DFT results

Calculations on the mercury tin bismuth arsenide Hg₂Sn₂Bi₃As [C2] with optB86b-vdW (remark: doubtful: it includes the strain energy of another functional's geometry) yield a formation energy of 0.12 eV per atom.
With GGA-PBEsol, we obtain for the cesium rubidium lithium chloride CsRbLi₄Cl₆ [C2/m] a volume per atom of 23.1 A^3/atom.
Calculations on MgCuNiAl intermetallic [F4̄3m] with GGA-PBEsol yield an electron-phonon resistivity at 300 K of 5.2 μΩ-cm.
With r²SCAN+rVV10, we obtain for the scandium indium nitride ScIn₂N₃ [P3̄m1] a volume per atom of 12.2 A^3/atom.
With PET-OMAD-S (machine-learned potential), we obtain for HfPtSi [Imm2] a K_0 of 180 GPa.
With MACE-MPA-0 (machine-learned potential), we obtain for the cesium silver chloride Cs₂AgCl₇ [I4/mmm] a C44 of 1.96 GPa and a ν_VRH of 0.310.
With PET-MAD-S 1.6 (machine-learned potential), we obtain for Mg₂YAg₃ intermetallic [P4/mmm] a C44 of 38.74 GPa, a ν_VRH of 0.318, a polycrystalline longitudinal sound velocity of 3.881 km/s, an aggregate shear-wave velocity V_S of 2.004 km/s and a Debye temperature from elastic constants of 245.9 K.
With r²SCAN, we obtain for the sodium copper arsenide Na₂CuAs [Cmcm] (uniaxial strain ∥ [001]: -1%) a volume per atom of 20.6 A^3/atom.
Calculations on fluorite-type PtAl₂ [Fm3̄m] with GGA-PBEsol yield a DOS within ~0.2 eV of E_F of 0.395 states/eV per atom and an average band velocity magnitude at E_F of 9.903 10⁵ m/s.
With LDA (VWN), we obtain for KGaO2 [P63/mmc] a calculated direct band gap of 3.358 eV.
Calculations on MoIr2Al [P4/mmm] (on the lattice of MoNi2Al) with SCAN+rVV10 yield a DOS within ~0.2 eV of E_F of 0.247 states/eV per atom and an average band velocity magnitude at E_F of 8.119 10⁵ m/s.
Calculations on La₂Ru₂GeSi [P4mm] (8 GPa) with r²SCAN+SOC yield a volume per atom of 20.0 A^3/atom.
Calculations on Al₃P₂As [Pmm2] with HSE yield a calculated direct band gap of 2.141 eV.
With r²SCAN, we obtain for Cd2SnSiAs4 [I-4] an electron effective mass m* of 0.04 m0.
Calculations on TaPt₂ intermetallic [Immm] (12 GPa) with HSE yield a calculated band-gap energy of 0.00 eV.
Calculations on BaSrLuAsO₆ [F4̄3m] with BLYP yield a static dielectric constant of 33.9.
Calculations on Pt2SSe [P-4m2] with LDA yield a volume per atom of 19.3 A^3/atom.
With PBEsol+DMFT, we obtain for Ta₄NbCN₄ [P3m1] a largest lasting magnetic moment of any d shell in the paramagnetic regime of 0.070 μB, a largest instantaneous d-shell magnetic moment of 1.621 μB and a quasiparticle mass renormalisation of 1.029.
Calculations on KZn₂BO₃Cl₂ [R32] (under biaxial strain of +0.75% in the (0001) plane) with r²SCAN yield a volume per atom of 20.8 A^3/atom.
Calculations on the strontium ruthenium iridium selenide SrRuIrSe₆ [P312] with PET-OMat-S (machine-learned potential) (remark: without LO-TO splitting) yield a highest optical phonon frequency at Γ of 207 cm⁻¹.
With GGA-PBEsol, we obtain for the strontium calcium oxide SrCaO₂ [I4₁/amd] (remark: without LO-TO splitting) a highest optical phonon frequency at Γ of 348 cm⁻¹.
With HLE17, we obtain for Sb₃GaSe₄Te₂ [Cm] a reciprocal of the direction-averaged inverse hole effective mass of 0.410 m0.
With GGA-PBEsol, we obtain for the cobalt molybdenum fluoride CoMoF₆ [R3̄] (remark: not the ground state) a theoretical density of 4.045 g/cm3, an average nearest-neighbor distance of 1.955 angstrom and a mean Mo-site bond distance (CN = 6) of 1.947 angstrom.
Calculations on the gallium oxide GaO [Imm2] (+1% strain along [010], no Poisson relaxation) with r²SCAN yield an E_strain of 0.543 meV atom⁻¹ and a uniaxial stress (+ tensile, − compressive) of 1.138 GPa.